r2SCAN ΔSCF on r2SCAN+rVV10 geometries gives a surface Zn atom (bonded to 4 O; 1.3 Å below the adsorbate-free surface's top heavy atom; one of 2 alike) beside reacted iPrOH (split into C3H7O (on Zn) and H (on O)) on hydroxyl-covered wurtzite-type ZnO(0001) bearing 5.6 bridge-bonded OH groups per square nanometer (coverage = 0.92/nm2) (remark: the slab has an unscreened polarization field; the slab's own field lowers the top's lines by roughly 0.2 eV against the substrate's; other products may be lower) a Zn 2p3/2 BE shift from the substrate signal of 0.64 eV and an initial-state contribution to the Zn 2p3/2 core-level shift relative to the substrate peak of 0.44 eV. r2SCAN ΔSCF on r2SCAN+rVV10 geometries gives a Zn atom (in C2H5Zn; bonded to C, and to 2 C and 2 Si of the surface) of reacted ZnEt2 (split into C2H5Zn (on C and Si) and C2H5 (on Si)) on clean hexagonal 4H-SiC(11$\bar{2}$0) (coverage = 0.93/nm2) (remark: not checked against measurements; other products may be lower) a Zn 2p3/2 core-level binding-energy shift relative to Zn with 2 C neighbours in gaseous DEZ of -0.74 eV, an initial-state part of the Zn 2p3/2 shift (relative to Zn bonded to 2 C in gaseous ZnEt2) of 1.34 eV and a final-state (screening) part of the Zn 2p3/2 shift (relative to Zn bonded to 2 C in gaseous ZnEt2) of -2.08 eV.